MACE-MPA-0 (machine-learned potential) gives Sc$_{5}$CoNi$_{4}$ (P4/mmm) a bulk modulus of 111 GPa.
r2SCAN gives Ga substituting for Pb (site 2 of 4) in Pb4Cd2SnTe7 (Cm) (1 in 12) a substitution energy of 0.90 eV.
PBEsol predicts that the (11$\bar{2}$0) RbNaTlBi surface (R3m) (film 7.9 angstroms in thickness) has a surface energy of 0.23 J/m2.
r2SCAN predicts that Sr$_{2}$Cu$_{2}$HfSe$_{5}$ (C2/m) (remark: doubtful: the gap is so narrow that the bands may be inverted) has a hole mass (harmonic mean over directions) of 0.473 m_e.
r2SCAN predicts that BaAu$_{3}$Ga$_{2}$ (P6/mmm) has a density of states within about 0.4 eV of the Fermi level of 0.422 states/eV per atom.
MS-B86bl gives a neutral Rh-on-Cu antisite in ScRhCu4 (F-43m) (24-atom cell) a density of states within about 0.4 eV of the Fermi level of 0.553 states/eV per atom.
LAK gives Ca6HfSe2S6 (Fm-3m) (remark: doubtful: it includes the strain energy of another functional's geometry) an energy of formation of -2.26 eV/atom.
PET-OMat-S (machine-learned potential) predicts that Na$_{3}$VBr$_{6}$ (C2) has an energy of formation of -1.41 eV/atom.
HSE06 gives the (010) Mg$_{2}$CdHgSe$_{4}$ surface (Cm) (film 10.7 angstroms in thickness) an electron affinity of 3.96 eV.
PBEsol gives the (101) Rb$_{2}$PoCl$_{6}$ surface (I4/m) (film 11.9 angstroms in thickness) a surface energy of 0.05 J/m2.
LDA gives a neutral H interstitial defect (H$_\text{i}$) in Ti$_{2}$InN (R3m) (28-site supercell, all Δμ = 0 relative to the elemental phases) (remark: doubtful: it includes the strain energy of another functional's geometry) a defect formation energy of -0.51 eV.
HSE06 predicts that NiAu$_{3}$ (P4/mmm) has a density of states within about 0.4 eV of the Fermi level of 0.418 states/eV per atom.
r²SCAN+D3(BJ) gives Sr-site Ta (Ta$_\text{Sr}$) in cubic perovskite SrSiO$_{3}$ (1 out of 7) (remark: doubtful: the moment doesn't fit the electron count, so bands are partly filled on this k-mesh) a net spin moment of the cell of 1.816 μB and a largest spin moment on one atom of 1.220 μB.
BLYP predicts that the (110) Ga$_{2}$Al$_{3}$N$_{5}$ surface (I4/mmm) (film 8.2 angstroms in thickness) has an electron affinity of 2.67 eV.
SOGGA gives Gd-site La (La$_\text{Gd}$) in GdP$_{5}$ (P2$_{1}$/m) (1 out of 6) (remark: doubtful) a net spin moment of the cell of 34.71 μB and a largest spin moment on one atom of 6.795 μB.
LDA predicts that Y$_{8}$Te (P$\bar{6}$2m) has a density of states within about 0.4 eV of the Fermi level of 1.308 states/eV per atom.